Computed values

Calculations on La6ZnGe2S14 (space group P3) with DFT-HSE06 yield a computed minimum vertical gap between the valence and conduction bands of 3.00 eV and a computed SOC-corrected band gap of 2.83 eV.
With r²SCAN+rVV10, we obtain for AuGa4S7 (space group Pmn21, No. 31) a computed minimum vertical gap between the valence and conduction bands of 0.17 eV and a computed SOC-corrected band gap of 0.15 eV.
Calculations on YAgW2O8 (space group P-1, No. 2) with DFT-HSE06 yield a computed minimum vertical gap between the valence and conduction bands of 3.36 eV, a computed SOC-corrected band gap of 2.97 eV and a computed E_g^dir (with SOC) of 3.32 eV.
With DFT-HSE06, we obtain for CsMnICl2 (space group R-3m, No. 166) a computed minimum vertical gap between the valence and conduction bands of 4.06 eV and a computed SOC-corrected band gap of 3.77 eV.
With DFT-HSE06, we obtain for C3H10CdNO7P (space group Cc) a computed minimum vertical gap between the valence and conduction bands of 6.63 eV and a computed SOC-corrected band gap of 6.50 eV.
With DFT-HSE06, we obtain for K4Br3Cl (space group Cmmm) a computed minimum vertical gap between the valence and conduction bands of 5.75 eV, a computed SOC-corrected band gap of 5.60 eV and a computed E_g^dir (with SOC) of 5.60 eV.
With r²SCAN+rVV10, we obtain for ZnBr2·2H2O (space group Immm, No. 71) a computed minimum vertical gap between the valence and conduction bands of 4.26 eV.
With DFT-HSE06, we obtain for Ho(C2O4)F·4H2O (space group C2/c, No. 15) (remark: 4f levels left out) a computed minimum vertical gap between the valence and conduction bands of 5.75 eV.
With DFT-HSE06, we obtain for CsLiThSe3 (space group Cmcm, No. 63) a computed minimum vertical gap between the valence and conduction bands of 3.19 eV, a computed SOC-corrected band gap of 3.16 eV and a computed E_g^dir (with SOC) of 3.18 eV.
Calculations on α-B (space group R-3m, No. 166) with GW (G0W0@r²SCAN) yield a computed minimum vertical gap between the valence and conduction bands of 2.51 eV, a Z_VBM of 0.80 and a quasiparticle weight at the conduction band minimum of 0.82. Measurements on B (amorphous) find a smallest direct gap of 2.08 eV (298 K, onset of direct absorption, tentative assignment, 0.37 um film, optical absorption).
Calculations on Tl3Sc2US6 (space group C2/m) with DFT-HSE06 yield a computed minimum vertical gap between the valence and conduction bands of 0.94 eV.
Calculations on CsLa2Ag3S5 (space group Cmcm, No. 63) with DFT-HSE06 yield a computed minimum vertical gap between the valence and conduction bands of 2.70 eV and a computed SOC-corrected band gap of 2.69 eV.
With DFT-HSE06, we obtain for Li3GaSiO5 (space group Pna21, No. 33) a computed minimum vertical gap between the valence and conduction bands of 5.88 eV and a computed SOC-corrected band gap of 5.74 eV.
With DFT-HSE06, we obtain for Li2TlGaSe4 (space group I-4, No. 82) a computed minimum vertical gap between the valence and conduction bands of 2.20 eV, a computed SOC-corrected band gap of 2.07 eV and a computed E_g^dir (with SOC) of 2.07 eV.
With r²SCAN+rVV10, we obtain for C6H15N3O7 (space group C2/c, No. 15) a computed minimum vertical gap between the valence and conduction bands of 4.17 eV.
Calculations on Tl2BiAuBr6 (space group P1, No. 1) with DFT-HSE06 yield a computed minimum vertical gap between the valence and conduction bands of 3.20 eV, a computed SOC-corrected band gap of 2.64 eV and a computed E_g^dir (with SOC) of 2.92 eV.